Calculated properties

Calculations on gaseous Mo(CH3O)(OH)F2 with PW6B95-D3(BJ)//ωB97X-D3(BJ) yield an energy of the singlet relative to the triplet of 31.9 kJ/mol.

Calculations on oxygen vacancy in amorphous Ga–Zn–O (Ga:Zn = 1:1) (mean over sites) with HSE06 hybrid DFT (remark: a learned potential made the glass; not checked against measurements; the RPA puts such levels lower in energy) yield a transition level below conduction band (+2/0) of 0.42 eV, a transition level below conduction band (+2/0, after any downhill hop at each charge) of 0.20 eV and a transition level below conduction band (+2/0, with both charges kept at one site) of 0.66 eV.

Calculations on silicon dangling bond with two Si neighbors and one O neighbor, near the interface of a HfO2/SiO2 bilayer on Si(001) (0.5 Å into the Si from interface 4, the lower (001) face of Si against SiO2, total charge 0, reaction: Si• + H2O → Si-OH + H) with r2SCAN + transition-state theory with a kT/h prefactor (remark: one path at one site in one model; the released atom ends up bonded, not free; not checked against measurements) yield a log10 of the zero-point-corrected forward rate per second (at 125 °C) of -2.2, a log10 of the zero-point-corrected forward rate per second (at 400 °C) of 4.2, a log10 of the zero-point-corrected reverse rate per second (at 125 °C) of -5.6 and a log10 of the zero-point-corrected reverse rate per second (at 400 °C) of 2.2.

With r2SCAN meta-GGA, we obtain for AlN (wurtzite), B content 16.7% of cation sites ((0001) film at +1% biaxial strain, one quasi-random Al40B8N48 cell, single domain) (remark: not checked against measurements) an elastic constant C11 of 410 GPa, an elastic constant C12 of 130 GPa, an elastic constant C13 of 116 GPa, an elastic constant C33 of 381 GPa and an elastic constant C44 of 134 GPa.

Calculations on the reaction CH3CH(CH3)C(CH3)CH3* → CH3C(CH3)C(CH3)CH3* + H* on Ru(10-15) with rev-vdW-DF2 (remark: not checked against measurements) yield a reaction energy (each species adsorbed separately) of -0.72 eV.

Calculations on amorphous Ni50Ta50 with one added Ir atom (relaxed from the largest voids, mean over sites) with RPBE on r2SCAN geometries (remark: not checked against measurements; a learned potential made the glass) yield a solution energy (against bulk Ir) of -0.48 eV and a solution energy at the easiest hop's saddle (against bulk Ir) of 1.02 eV.

With CCSD(T)//ωB97X-D3(BJ), we obtain for electron-attachment-induced fragmentation of gaseous Ta(OH) into OH⁻ and a neutral tantalum atom (remark: not checked against measurements; includes a large, rough spin-orbit shift; spin-contaminated; an atom's spin-orbit lowering may be too small) a thermochemical threshold energy at 0 K of 3.01 eV.

With LAK on r2SCAN geometries, we obtain for an O atom (bonded to 2 In and 1 Zn; 3.17 Å from the defect) at an O vacancy (charge +2; the missing O was bonded to 2 In and 2 Zn; nearest metals Zn at 2.2 Å, In at 2.3 Å, In at 2.4 Å, Zn at 2.5 Å and Zn at 3.4 Å) in amorphous form of InGaZnO4 (remark: such values missed their lab check; a learned potential made the glass) a quadrupole coupling C_Q of ¹⁷O of 3.88 MHz.

Calculations on the reaction Si-O + HBr → Si-Br + H-O of one molecule with one Si-O bond in OSG (SiCOH) with one methyl group per Si atom (modeled as Si22C22O33H66) (at one 1.63 Å bond picked as typical, with the attacked Si bonded to 3 O and 1 C, and the leaving O to 2 Si at an angle of 148° to the bond) with PBE0-D3(BJ) on r2SCAN+rVV10 geometries (remark: not checked against measurements; the glass is a bond-switching model) yield an energy of the molecule beside the bond before it reacts (relative to the free gas and the empty glass) of -0.25 eV.

With r2SCAN with spin–orbit coupling + Boltzmann transport with a constant mean free path, we obtain for LuRe2 (space group P63/mmc) (r2SCAN structure) (remark: the same calculation in r2SCAN missed its lab check; the mean Hall coefficient's sign depends on the scattering that is assumed) an apparent carrier density from the size of the mean Hall coefficient at 295 K of 11.6 ×10²² cm⁻³ and a Hall mobility at 295 K per nm of mean free path of 0.369 cm²/(V s).

With HSE06 on r2SCAN geometries, we obtain for a Ga atom (with a share of the trapped electrons; neighbours O at 1.89, 1.93 and 1.96 Å; nearest metal In at 2.83 Å; 1.55 Å from the defect) at an O vacancy (charge 0; the missing O was bonded to 1 In, 2 Ga and 1 Zn; nearest metals Ga at 1.5 Å, In at 1.9 Å, Zn at 2.0 Å, Ga at 2.4 Å and In at 3.2 Å) in a-In–Ga–Zn–O with cation ratio In:Ga:Zn = 2:1:3 (remark: such values missed their lab check; a learned potential made the glass) a quadrupole coupling C_Q of ⁷¹Ga of -18.8 MHz and a field-gradient asymmetry η of 0.46.

Calculations on a surface Ir atom (bonded to 9 Ir, and to C of the adsorbate; 1.2 Å below the adsorbate-free surface's top heavy atom) beside the adsorbed product of the step Pt(MeCp)Me3 → C9H15Pt* + H* (Pt(MeCp)Me3 dissociates at a C-H bond of the ring's methyl) on Ir(111) surface with a 1/4 ML (2×2) oxygen overlayer in fcc hollow sites (coverage 0.98 per nm²) with r2SCAN+rVV10 (remark: the product may have lower forms) yield a shortest bond length Ir-Ir of 2.72 Å, a longest bond length Ir-Ir of 2.75 Å and a bond length Ir-C (to the adsorbate) of 2.24 Å.

Calculations on N on O's site next to Si on Hf's site in monoclinic HfO2 (space group P21/c) (charge 0, spin 1/2, on the O site with 4 Hf at a mean 2.20 Å, about C1 symmetry, nucleus: O with 3 Hf at 2.04 to 2.12 Å, 3.16 Å from the atom with the most spin) with PBEsol on HSE06 geometries (remark: this charge is never the stable one) yield an isotropic ¹⁷O hyperfine coupling a of -1.91 MHz, an axial ¹⁷O hyperfine coupling b (A∥ = a + 2b) of -2.54 MHz, a quadrupole coupling eQVzz/h of ¹⁷O of -0.58 MHz and a net spin on the atom (in its Voronoi cell) of 0.017 electrons.

With LAK with a full core hole on r2SCAN geometries, we obtain for an O atom (neighbours Ga at 1.88 Å (which has 4 O), Zn at 2.01 Å (4 O), In at 2.16 Å (5 O), In at 2.49 Å (7 O)) in amorphous In-Ga-Zn oxide (In:Ga:Zn = 1:2:1) (defect-free, quenched sample 2, 1 eV broadening, energy scale calibrated to ZnO's measured peak) (remark: such values missed their lab check; a learned potential made the glass) an onset of the O K-edge absorption (where the cross-section reaches 0.25 Mb) of 532.33 eV, a centroid of the O K-edge absorption (over 528 to 548 eV) of 538.07 eV, a peak energy of the O K-edge absorption (1st of 2 peaks) of 534.9 eV and a peak energy of the O K-edge absorption (2nd of 2 peaks) of 543.8 eV.

With HSE06 on r2SCAN+rVV10 geometries, we obtain for zinc blende GaN with Be on 6.25% of the cation sites and compensating vacancies on 2.08% of the N sites (stress-free, one quasi-random Ga45Be3N47 cell) (remark: not checked against measurements) an energy relative to the wurtzite phase of 0.3 meV per formula unit.

With r2SCAN on HSE06 geometries, we obtain for a C-on-Al substitution paired with an O monovacancy (C_Al–V_O) in α-Al2O3 (space group R-3c, no. 167) (charge 0, spin 1/2, about C1 symmetry, nucleus: C with 2 O at 1.47 Å and 1 Al at 2.23 Å, part of the defect and with the most spin) (remark: this charge is never the stable one; in a test radical the isotropic part was over 25% off the all-electron value) an isotropic ¹³C hyperfine coupling a of 312 MHz and an axial ¹³C hyperfine coupling b (A∥ = a + 2b) of 87.0 MHz.

Calculations on one Na atom on a free-standing graphene membrane with a H-terminated nanopore made by removing one six-membered ring, with 6 rim atoms bearing one H each with r2SCAN+rVV10 (remark: this method missed its lab check) yield a binding energy (at its deepest site, against the free atom, positive if bound) of 0.78 eV, an energy relative to the free atom (at the transition state for passing through) of 0.29 eV, an energy relative to bulk Na (at its deepest site) of 0.36 eV, an energy relative to bulk Na (at the transition state for passing through) of 1.42 eV, an energy relative to an adatom on the pristine sheet (at its deepest site) of 0.15 eV and an energy relative to an adatom on the pristine sheet (at the transition state for passing through) of 1.21 eV.

Calculations on Hf2PbC (space group P63/mmc, no. 194) ((10-11) top surface, current along [-12-10], single crystal with fully diffuse surfaces) with r2SCAN + a Boltzmann size-effect model (remark: not checked against measurements; its bulk resistivity comes from a calculation that missed its lab check) yield a thin-film resistivity at 295 K (5 nm thick) of 22.5 μΩ cm, a thin-film resistivity at 295 K (10 nm thick) of 17.5 μΩ cm and a thin-film resistivity at 295 K (20 nm thick) of 14.9 μΩ cm.

Calculations on the gas-phase dissociation MnCp2 → MnCp + Cp with r2SCAN-D4//ωB97X-D3(BJ) (remark: not checked against measurements; a ground state's spin is unsure) yield a bond dissociation energy at 0 K of 2.92 eV.

With HSE06 hybrid DFT, we obtain for ZnO (wurtzite), Li content 16.7% and Y content 16.7% of cation sites (stress-free, one quasi-random Zn32Li8Y8O48 cell) (remark: not checked against measurements) a lattice constant a of 3.356 Å and a lattice constant c of 5.095 Å.

Calculations on CaCu2Si2 (space group I4/mmm, no. 139) (r2SCAN structure) with HSE06 + Boltzmann transport with a constant relaxation time (remark: the same calculation in r2SCAN missed its lab check on Hall coefficients for a constant mean free path) yield an ordinary weak-field Hall coefficient at 295 K (negative if electron-like) (field along a) of 0.055 ×10⁻¹⁰ m³/C, an ordinary weak-field Hall coefficient at 295 K (negative if electron-like) (field along c) of -0.534 ×10⁻¹⁰ m³/C and an ordinary weak-field Hall coefficient at 295 K (negative if electron-like) (averaged over directions) of -0.141 ×10⁻¹⁰ m³/C.

Calculations on the MoOF3I···AlFI2 product complex formed by gas-phase ligand exchange between MoOF4 and AlI3 (singlet) with r2SCAN-D4//ωB97X-D3(BJ) (ωB97X-V for some structures) (remark: not checked against measurements) yield an enthalpy at 298 K relative to the separated reactants of -135.1 kJ/mol.

Calculations on the gas-phase dissociative ionization e⁻ + InCpCl2 → InCpCl + Cl⁺ + 2 e⁻ with B2GP-PLYP-D3(BJ)//ωB97X-D3(BJ) (remark: not checked against measurements) yield a thermochemical threshold energy at 0 K of 16.50 eV.

With RPBE on rescaled PBEsol geometries, we obtain for a free-standing 0.23 nm thick (111) film of Pt (space group Fm-3m) (1 atomic layer) (remark: not checked against measurements) an excess energy over the bulk crystal (0 K) of 1.034 eV/atom and an excess energy per nominal surface area (0 K) of 1.20 J/m².